According to DFT (PBEsol), the band of the O-H stretch of hydrogen-bonded OH bonded to Si (one mode per cell) at the reacting site before the step O-MoCl3(OH)* + H2O → O-MoCl2(OH)2* + HCl (earlier: MoCl5 binds at O-H and loses Cl as HCl, then H2O replaces the grafted group's Cl with OH, releasing HCl) on α-cristobalite SiO2(101) slab bearing 4.9 single silanols (≡Si-OH) per square nanometer of surface (cell area 1.6 nm²) (remark: such values missed their lab check in r2SCAN+rVV10) has a harmonic wavenumber of 3387 cm-1.
According to DD-PBE0 on HSE06 geometries, the N_i–Zr_Hf pair in monoclinic HfO2 in P2_1/c (charge +2, spin 1/2, about C1 symmetry, nucleus: Hf with 7 O at 2.02 to 2.24 Å and 1 N at 2.59 Å, 2.59 Å from the atom with the most spin) has a net spin on the atom (in its Voronoi cell) of 0.001 electrons.
According to r²SCAN+rVV10//rev-vdW-DF2, the reaction Ir(cod)(Cp)* + O* → Ir(Cp)* + cyclo[CH(O)CH2CH2CHCHCH2CH2CH]* on Ir(211) (cod: 1,5-cyclooctadiene) (remark: this method puts whole depositions too far uphill; an adsorbate's ring lies on the surface, and has nearly left its metal) has a reaction energy (each species adsorbed separately) of -0.88 eV.
According to r²SCAN+rVV10, the band of the antisymmetric stretch of H bonded to Mo and Si (mixed with the symmetric stretch of H bonded to Mo and Si; 2 modes per cell) at the reacting site before the step Cl* + SiH3* → SiH3Cl (earlier: SiH3Cl dissociates at its bond to Cl) on pristine Mo(110) (cell area 1.1 nm²) (remark: such values missed their lab check in r2SCAN+rVV10) has a harmonic wavenumber of the band's lowest mode of 1045 cm-1 and a harmonic wavenumber of the band's highest mode of 1066 cm-1.
According to rev-vdW-DF2, an ordered monolayer of the amine C8H19N (R-NH2 → RNH2*, R = octyl) on uncoated RuAl(110) substrate (packing density 3.99 molecules/nm², 1 per supercell) (remark: this kind of calculation missed its lab check; r2SCAN+rVV10's magnetism here may be an artefact; such changes were mostly too negative) has a change in work function on coating of -2.61 eV.
According to r²SCAN+rVV10//rev-vdW-DF2, CH3CH2I(ads) → C2H5(ads) + I(ads) on Ru(0001) with 1.3 nm⁻² of preadsorbed 1,5-cyclooctadiene (1.59 nm² cell, cod: 1,5-cyclooctadiene) (remark: the same calculation in rev-vdW-DF2 missed its lab check on clean surfaces' barriers; further bonds break past the saddle) has an activation barrier from the adsorbed reactant of 0.12 eV and a reverse activation barrier from the separately adsorbed products of 1.90 eV.
At the PBEsol on HSE06 geometries level, the Mg_Al–Hf_Al pair in AlN (charge -1, spin 1/2, about Cs symmetry, nucleus: N with 3 Al at 1.87 to 1.89 Å and 1 Hf at 2.12 Å, 2.12 Å from the atom with the most spin) (remark: rough, as it's sensitive to the k-mesh) shows an isotropic ¹⁴N hyperfine coupling a of 8.84 MHz and an axial ¹⁴N hyperfine coupling b (A∥ = a + 2b) of 1.05 MHz.